DFT results

Formula	Symmetry	System	Functional	Remark	Result
Ag5Cu4	No. 164	-	r2SCAN meta-GGA	-	length of lattice vector a 2.794 Å; c lattice constant 19.79 Å; volumetric mass density 9.852 g/cc; average nearest-neighbor distance 2.635 Å; smallest interatomic separation 2.479 Å
Pd4As(001) slab	No. 114	11.3 Å thick	DFT-LDA	-	workfunction 5.10 eV
selenium dioxide	No. 92	-	HSE06 hybrid DFT	-	theoretical VBM–CBM gap 3.66 eV
YNiAl4Ge2(11-20) slab	No. 166	8.1 Å thick	SevenNet-0 (machine-learned potential)	-	surface energy per unit area 0.92 J/m^2
BiSb2GaTe6	No. 1	sheet, 2-layer slab	HSE12s	-	theoretical VBM–CBM gap 0.86 eV
BaMoF6(11-20) slab	No. 166	11.2 Å thick	BEEF-vdW	doubtful	theoretical VBM–CBM gap 0.00 eV
TaAu5(010) slab	No. 38	8.4 Å thick	HSEsol	doubtful: it includes the strain energy of another functional's geometry	surface energy per unit area 1.37 J/m^2
MgMnF4(001) slab	No. 15	7.3 Å thick	DFT (PBEsol)	-	electron affinity (EA) 3.28 eV
B1 cadmium sulfide	-	Se_{Cd}, 1 out of 27	r2SCAN meta-GGA	-	length of lattice vector a 5.473 Å; ⟨dNN⟩ (dopant site, 6-fold coordination) 2.788 Å; ΔV/V (per-atom volumes) 1.019 %
Heusler MnFe2Si	-	Pb_{Mn}, 1 out of 8	DFT (PBEsol)	-	energy of substitution 3.79 eV
ZrMoSi	Pnma	(010) surface, 5.2 Å film	r2SCAN meta-GGA	-	surface energy per unit area 2.66 J/m^2
RaPdO2	Cmcm	neutral Pd vacancy, 32-atom cell, from the pure elements	r2SCAN meta-GGA	-	energy of formation 1.26 eV